excess Ge atom in non-crystalline Ni$_{50}$Zr$_{50}$, relaxation started from the biggest holes in the network, averaged over sites | r2SCAN (remark: not checked against measurements; a learned potential made the glass; other atoms move most in some hops) | solution energy at the easiest hop's saddle (against bulk Ge) -0.10 eV
an extra Sn atom in amorphous W64B20N16, relaxed from the largest voids, mean over sites | PBEsol on r²SCAN geometries (remark: the same calculation in r2SCAN missed its lab check; a learned potential made the glass; an estimate, as the glass settled further at some sites; a lower path may be missing; other atoms move most in some hops; single hops understate the barrier to diffusion) | solution energy at the easiest hop's saddle (against bulk Sn) 5.14 eV
an extra Na atom in amorphous TiB2, relaxed from the largest voids, mean over sites | RPBE on r²SCAN geometries (remark: the same calculation in r2SCAN missed its lab check; a learned potential made the glass; an estimate, as the glass settled further at some sites; the glass settled further at some sites; single hops understate the barrier to diffusion) | solution energy at the easiest hop's saddle (against bulk Na) 5.21 eV
excess Sn atom in non-crystalline Ta$_{50}$C$_{25}$N$_{25}$, relaxation started from the biggest holes in the network, averaged over sites | PBEsol on r²SCAN geometries (remark: the same calculation in r2SCAN missed its lab check; a learned potential made the glass; other atoms move most in some hops; a lower path may be missing; an estimate, as the glass settled further at some sites; the glass settled further at some sites; single hops understate the barrier to diffusion) | solution energy at the easiest hop's saddle (against bulk Sn) 3.79 eV
an extra Sn atom in amorphous Ta4N5, relaxed from the largest voids, mean over sites | PBEsol on r²SCAN geometries (remark: the same calculation in r2SCAN missed its lab check; a learned potential made the glass; other atoms move most in some hops; an estimate, as the glass settled further at some sites; single hops understate the barrier to diffusion) | solution energy at the easiest hop's saddle (against bulk Sn) 3.39 eV
excess Pt atom in non-crystalline Ta$_{2}$N, relaxation started from the biggest holes in the network, averaged over sites | RPBE on r²SCAN geometries (remark: the same calculation in r2SCAN missed its lab check; a learned potential made the glass; other atoms move most in some hops; some hops don't start from their lowest state; an estimate, as the glass settled further at some sites; single hops understate the barrier to diffusion) | solution energy at the easiest hop's saddle (against bulk Pt) 1.24 eV
an extra Ga atom in amorphous Ta4N5, relaxed from the largest voids, mean over sites | RPBE on r²SCAN geometries (remark: the same calculation in r2SCAN missed its lab check; a learned potential made the glass; an estimate, as the glass settled further at some sites; some hops end in hardly any well; other atoms move most in some hops; some hops don't start from their lowest state; single hops understate the barrier to diffusion) | solution energy at the easiest hop's saddle (against bulk Ga) 2.48 eV
an extra Na atom in amorphous NbN, relaxed from the largest voids, mean over sites | r2SCAN (remark: this method missed its lab check; a learned potential made the glass; an estimate, as the glass settled further at some sites; the glass settled further at some sites; single hops understate the barrier to diffusion) | solution energy at the easiest hop's saddle (against bulk Na) 2.75 eV
excess Ti atom in non-crystalline Ru$_{72}$B$_{28}$, relaxation started from the biggest holes in the network, averaged over sites | PBEsol on r²SCAN geometries (remark: not checked against measurements; a learned potential made the glass; other atoms move most in some hops) | solution energy at the easiest hop's saddle (against bulk Ti) 0.82 eV